DFT results

PBE run on orthorhombic SbGa2P2As (Imm2, No. 44), biaxial ε_∥ = -3%, (100) plane finished: theoretical band gap = 0.0 eV
LDA run on monoclinic Pb2LaTaO6 (C2/m, No. 12) finished: theoretical band gap = 1.9 eV
r2SCAN run on tetragonal In2AlSb3 (I-4m2, No. 119) finished: theoretical band gap = 0.6 eV
PBEsol run on rhombohedral ordered MgSe0.5Te0.5 (R3m, No. 160) finished: theoretical band gap = 1.7 eV